Simulation summary

Within r2SCAN+rVV10, Bi2PSbSr6 (No. 14) is found to have a bulk over shear modulus of 2.14, a longitudinal sound speed of 3.29 km/s, a transverse sound speed of 1.77 km/s, a mean sound speed of 1.97 km/s, a Debye temperature of 173 K and a minimum lattice thermal conductivity of 0.33 W/(m K).

Ga3PdSc4 (No. 25) was studied in DFT (r2SCAN) (remark: metallic, and in good metals electrons carry most of the heat), where its bulk over shear modulus equals 1.96, its longitudinal sound speed equals 5.29 km/s, its transverse sound speed equals 2.92 km/s, its mean sound speed equals 3.25 km/s, its Debye temperature equals 361 K and its minimum lattice thermal conductivity equals 0.86 W/(m K).